- adsorbed CHC on Rh(211): r2SCAN+rVV10//rev-vdW-DF2 (remark: the same calculation in rev-vdW-DF2 missed its lab check; the slab's lower magnetic state isn't used) formation energy w.r.t. CH4(g) + H2(g) 1.59 eV